Calculated properties

| compound | symmetry | system | theory | remark | result |
|---|---|---|---|---|---|
| uncovered (100) face of copper | - | S atom (bonded to 2 H, and to Cu of the surface) of intact adsorbed H2S, at a coverage of 0.99/nm² | RPBE ΔSCF on r2SCAN+rVV10 geometries | not checked against measurements | work-function-corrected S 2p3/2 binding energy shift vs. S with 2 bonded H neighbours in H2S vapour (Φ of the adsorbate-free surface added) -1.74 eV |
| CoCl2(10-14) with one added CoCl2 unit | - | reaction Co(PEt3)* + PEt3(g) → Co(PEt3)2* at the added Co atom (originally bonded to 4 Cl), 1.49 nm² cell | HSE06-D3(BJ)//r2SCAN+rVV10 | not checked against measurements; another spin state is close in energy | reaction energy for uptake of the ligand -1.34 eV |
| threefold-coordinated N with a dangling bond (bonded to three Ga) near the HfO2/GaN(0001) interface | - | interface 2 (HfO2 on N-polar GaN(000-1)), 1.3 Å into the GaN | TASK | one site in one model; shallow levels aren't counted | charge state with minimum formation energy at the GaN VBM 0.00 e |
| Mo(PF3)6/PF3-covered tetragonal MoSi2(112) (Si-terminated, 1.8 PF3/nm²) | - | slab cell with a surface area of 1.65 nm² | rev-vdW-DF2 | this method missed its lab check on clean surfaces; the layer rearranges into a lower form than its reference | ΔE_ads (negative for stable adsorption) -0.66 eV; change in adsorption energy relative to the clean surface (positive = weaker binding) -0.14 eV |
| wurtzite AlN alloyed with Ca and Zr at 16.7% and 16.7% of the cation sites, respectively | - | (0001) thin film, in-plane biaxial strain -1%, one Al32Ca8Zr8N48 quasirandom supercell, homogeneous ferroelectric switching along the path through the planar h-BN-like configuration | r2SCAN+rVV10 | this method missed its lab check; real films switch at far lower fields | intrinsic coercive field for forward switching, from the steepest slope of the energy path 30.3 MV/cm; Ec,int from the path's maximum slope, backward direction 34.3 MV/cm |
| amorphous multicomponent oxide with In, Ga and Zn cations in a mole ratio of 3:1:2 | - | O atom (bonded to 3 In and 1 Zn; 2.91 Å from the defect) at interstitial H (charge -1; as a hydroxyl; nearest metals Ga at 2.3 Å, Zn at 2.6 Å, In at 2.7 Å, Ga at 2.8 Å and In at 2.8 Å) | r2SCAN | not checked against measurements; a learned potential made the glass; it may ionize in a larger cell; metals trap two of the electrons, and in HSE06 such forms are almost never as stable as charge +1; without the cell's charged background, about 0.2 eV higher per unit of positive charge; with the core hole its sign may differ | initial-state ΔBE(O 1s) vs. the O mean in the defect-free film 0.16 eV; initial-state O 1s core-level binding energy shift relative to the same atom in the defect-free structure -0.06 eV |
| Hf-doped wurtzite ZnO with Hf on 2.08% of cation sites and charge-compensating vacancies on 2.08% of cation sites | - | zero stress, single Zn46HfO48 SQS, homogeneous polarization switching via the nonpolar h-BN-like phase | HSE06 on r2SCAN+rVV10 geometries | not checked against measurements | activation barrier for ferroelectric switching 97.3 meV per formula unit |
| Ti_Al at the Σ11 (113)[1-10] STGB in L1₂ Al3Sc | - | with 0.9 solute atoms per square nanometre | LDA + Landauer transport | the same calculation in r2SCAN missed its lab check on pure metals' clean boundaries; the functionals differ widely on the added resistance; what a magnetic solute adds depends strongly on the functional; the functionals differ on the solute's moment; may not be converged; its magnetic state is unsure | increase in resistance-area product over the clean boundary 0 fΩ m²; resistance-area product 1.71 fΩ m²; mean electron reflection probability 49.5 %; area-normalised Landauer conductance, G/A 0.2891 ×10¹⁵ S/m² |
| a free-standing (101) film of 6 cation layers cut from anatase (I41/amd) TiO2 | - | 2×1 cell, bare, doped with 2 Sm for Ti and 1 O vacancy per 39 Å² cell, dopants in the outermost cation layer | LDA on r2SCAN+rVV10 geometries | not checked against measurements | solution energy (taking up bixbyite Sm2O3 and giving off rutile TiO2) 0.588 eV per Sm; vacuum-level step change ΔΔE_vac (doped minus undoped, dopant side minus opposite side) -1.51 eV |
| silicon | - | S on a lattice site adjacent to Sb on a lattice site, most stable geometry for each charge state | HSE06 | - | (+/0) charge transition level above the VBM 1.06 eV; rate of change with pressure of ET − EV for the (+1/0) level -7 meV/GPa; linear pressure coefficient of E_CBM − ε(+1/0) -11 meV/GPa |
| amorphous multicomponent oxide with In, Ga and Zn cations in a mole ratio of 1:1:2 | - | Zn atom (bonded to 4 O; 3.21 Å from the defect) at an O vacancy holding two H (charge 0; as two H on metals; the missing O was bonded to 2 In and 2 Zn; nearest metals Zn at 1.8 Å, In at 2.2 Å, In at 2.4 Å, Zn at 2.6 Å and Ga at 3.3 Å) | r2SCAN | not checked against measurements; a learned potential made the glass; with the core hole its sign may differ | initial-state ΔBE(Zn 1s) vs. the Zn mean in the defect-free film -0.14 eV; initial-state Zn 1s core-level binding energy shift relative to the same atom in the defect-free structure -0.07 eV |
| nickel monosilicide | Pnma | Sb replacing Si, chemical-potential range limited by precipitation of the pure elements or by vacancies forming spontaneously, without other compounds as competing phases | PBEsol on r2SCAN geometries | not checked against measurements | solution energy of Sb under Ni-rich conditions, relative to bulk Sb 0.52 eV; solution energy of Sb under Si-rich conditions, relative to bulk Sb 1.70 eV |
| the reaction Al(CH3CH(CH2)CH3)3Cl* + NiCl* → Al(CH3CH(CH2)CH3)2Cl* + Ni(CH3CH(CH2)CH3)Cl* on Al-terminated NiAl(100) | - | - | r2SCAN+rVV10//rev-vdW-DF2 | this method puts whole depositions too far uphill | surface reaction energy ΔE, each adsorbate in its own cell -0.96 eV |
| zincblende Ge0.5Si0.5 | - | W replacing Ge, ordered structure, -2 charge state | PBEsol (partly with r2SCAN force constants) + T-matrix | not checked against measurements; from a small supercell, whose images affect the defect strongly; the real, disordered material conducts heat much less well | f_res,min from the phonon scattering phase shifts, sharp or broad resonance 2.1 THz |
| amorphous multicomponent oxide with In, Ga and Zn cations in a mole ratio of 2:3:1 | - | O atom (of those within 4 Å) whose 1s level changes most at an O vacancy holding one H (charge +1) | r2SCAN | such values missed their lab check; a learned potential made the glass; some sites include a lasting rearrangement of the glass | ¹⁷O NMR quadrupolar coupling magnitude abs(C_Q), averaged over 24 sites 4.35 MHz; smallest absolute ¹⁷O NQCC (C_Q) of 24 oxygen sites 1.69 MHz; largest absolute ¹⁷O NQCC (C_Q) of 24 oxygen sites 6.67 MHz; ¹⁷O C_Q magnitude std. dev. (1σ, 24 sites) 1.47 MHz; ¹⁷O NMR quadrupolar coupling magnitude abs(C_Q), averaged over the 3 sites with 2 O–Ga and 1 O–Zn bonds each 5.10 MHz; ¹⁷O NMR quadrupolar coupling magnitude abs(C_Q), averaged over the 3 sites with 2 O–In and 1 O–Ga bonds each 5.23 MHz |
| atomic N adlayer on the Al-terminated Al3Ti(110) surface | - | 5.7 N/nm² | BEEF-vdW on rescaled rev-vdW-DF2 geometries | the same calculation in rev-vdW-DF2 missed its lab check on pure metals | mean adsorption energy per N atom, N taken from gaseous NH3 minus 3/2 H2, negative if exothermic -0.30 eV |
| a-GaZnO (Ga:Zn = 1:1) | - | O atom (bonded to 2 Ga and 1 Zn at 1.85 to 1.89 Å), quenched, defect-free, sample ID 3 | r2SCAN | such values missed their lab check; a learned potential made the glass | C_Q (e²qQ/h) of ¹⁷O 5.79 MHz; EFG asymmetry parameter η 0.29 |
| hexagonal lanthanum oxide | P-3m1 | Si replacing La adjacent to interstitial H, charge +2, C1 but nearly Cs symmetry, local vibrational mode: the 4th highest of 7, a bend or wag of H across its bond to O | r2SCAN | may depend on the cell's size and k-points | harmonic frequency 834 cm^-1; harmonic frequency with the defect's H replaced by D 606 cm^-1; ω_harm (defect ²⁸Si → ³⁰Si) 833 cm^-1 |
| vacuum-separated ZrO2 (101) slab containing 6 cation planes and constructed from the tetragonal structure (space group P42/nmc) | - | 1 tantalum in place of zirconium with 1 nitrogen in place of oxygen per 45 Å² cell, outermost cation layer, clean, Miller indices from a 3.6×3.6×5.2 Å cell | r2SCAN+rVV10 | not checked against measurements | avg. effective CN of Ta 4.2; mean Ta bond distance 1.938 Å; mean Ta Bader charge 2.80 e; ⟨CN⟩(N–cation) 4; mean N bond distance 2.170 Å; mean N Bader charge -1.63 e |
| amorphous InGaZnO4 with 6.9 OH per nm² | - | etch step *Zn + *OH + HF(g) + NH3(g) → *Zn-F + H2O(g) + NH3(g) (HF turning OH into H2O, with NH3 as the proton's relay, with its F going to Zn), 1.16 nm² cell | ωB97M-V//r2SCAN+rVV10 | not checked against measurements; a better way to the gas may need less; a higher saddle may lie on the way; one patch of a glass that a learned potential made; the saddle covers only a later part of the step; the surface is metastable, as it has a lower form | effective barrier including desorption, defined as the largest rise from any state to a later state 1.89 eV |
| gaseous LaH(OEt)2 | - | name: diethoxohydridolanthanum | ωB97M-V//ωB97X-D3(BJ) | not checked against measurements | IP_vert 8.29 eV; ionization energy (adiabatic, cation rearranged) 6.85 eV; vertical electron affinity (VEA) 0.36 eV; adiabatic electron affinity (EA_a) 0.43 eV; vertical detachment energy of the anion 0.54 eV |
| intermediate complex on the reactant side of the transition state for the gas-phase insertion AlF3 + SiHCl → Al(SiHClF)F2 | - | multiplicity: singlet | PBE0-D3(BJ)//ωB97X-D3(BJ) | not checked against measurements | enthalpy at 298 K with respect to the infinitely separated reactants -133.3 kJ/mol |
| Ge(110) surface with its remaining dangling bonds terminated by H | - | reaction Br* + H* → HBr(g) (recombinative desorption) at two top atoms that face each other across a trough (Ge-Br and Ge-H), in-plane supercell area 1.36 nm² | r2SCAN+rVV10 | this method missed its lab check on barriers; no saddle was found | forward reaction barrier, Ea,fwd 2.56 eV; energetic span of the reaction path, desorption included (largest rise from any state to a later one) 2.56 eV |
| V_O–H complex near the Si(001)/HfO2 interface | - | in amorphous HfO2, 6.5 Å from interface 1, where the upper (001) face of Si meets HfO2 | HISS | one site in one model; a lower structure may be missing; not checked against measurements | passivation energy relative to H2 molecules (negative if exothermic) with the Fermi level at Si midgap -1.14 eV |
| a-W60Si15C25 | - | quenched from the melt | r2SCAN on PBEsol geometries | a learned potential made the glass | rough fraction of the site-projected N(EF) on W sites 93 %; rough fraction of the site-projected N(EF) on Si sites 2 %; rough fraction of the site-projected N(EF) on C sites 4 % |
| aqueous [Mo(SO4)(H2O)5]⁺ | - | octahedral, quartet, ligand bound by 1 sulfuryl O; ligand, in any protonation state: sulfate | B3LYP-D4/C-PCM with no outer waters | - | Mo–O_sulfuryl distance 2.067 Å; distance from Mo to the nearest coordinated water oxygen 2.135 Å; longest Mo–OH2 bond length 2.166 Å |
| the reaction Al(N(CH3)2)(CH3)* → Al(CH3)* + N(CH3)2* on Al-terminated D023-ZrAl3(110) | - | - | harmonic transition-state theory on optB88-vdW//rev-vdW-DF2 | the same calculation in rev-vdW-DF2 missed its lab check on barriers | log10 kf(200 °C) in s⁻¹ 5.6; log10 kf(300 °C) in s⁻¹ 6.9; log10 kf(400 °C) in s⁻¹ 7.9; base-10 logarithm of the per-site reverse rate constant in s⁻¹ at 300 °C and unit coverages 6.5 |
| surface reaction TaNI3(ads) + H(ads) → TaNI2(ads) + HI(ads) on N-terminated ε-TaN(10-11) | - | - | harmonic transition-state theory on optB88-vdW//rev-vdW-DF2 | the same calculation in rev-vdW-DF2 missed its lab check on barriers; the barrier may be too low, as DFT didn't follow the whole path; the saddle is mainly another motion than the bond's breaking | log10 of the forward rate constant in site⁻¹ s⁻¹ at 200 °C and unit coverages -14.8; log10 of the forward rate constant in site⁻¹ s⁻¹ at 300 °C and unit coverages -9.8; log10 of the forward rate constant in site⁻¹ s⁻¹ at 400 °C and unit coverages -6.3 |
| Cd-doped wurtzite ZnO with Cd on 8.33% of cation sites | - | (0001) thin film, in-plane biaxial strain +1%, one Zn44Cd4O48 quasirandom supercell, homogeneous ferroelectric switching along the path through the planar h-BN-like configuration | HSE06 on r2SCAN+rVV10 geometries | - | calculated energy gap (at the transition state) 2.62 eV |
| the reaction H2O2* → 2 OH* on Rh(111) precovered with 1.9 (EtCp) per nm² | - | 1.57 nm² cell | optB88-vdW//rev-vdW-DF2 | not checked against measurements | surface reaction energy ΔE, each adsorbate in its own cell -2.87 eV |
| reaction SiH3CH3* → CH3* + SiH3* on Si-terminated MnP-type RhSi(011) (axes b < a < c) precovered with 10.1 F per nm² | - | slab cell with a surface area of 1.58 nm² | optB88-vdW//rev-vdW-DF2 | the same calculation in rev-vdW-DF2 missed its lab check on clean surfaces' barriers; the layer has a lower arrangement that the search missed; the saddle has no imaginary mode on a rigid slab; the surface itself rearranges; counts from the reactant's rearranged layer; the top may be too high, as its layer is in a higher form than the reactant's; may include a further rebuilding of the surface; it binds differently on the clean surface | coverage-induced shift of the transition-state energy from its clean-surface value, both relative to the gas phase -0.38 eV |
| β-gallium oxide | - | Al replacing Ga adjacent to an O vacancy, 3 Ga around the O site (mean 1.91 Å) and 6 O around the Ga site (mean 2.00 Å), M = 1 μ_B for charge +1, 0 μ_B for charge 0, charge 0 in its metastable form | r2SCAN | one charge is never the lowest (negative U); the pair isn't bound at some charges; this method missed its lab check | (+/0) charge transition level above the VBM 1.92 eV; (+/0) charge transition level below the CBM 1.10 eV |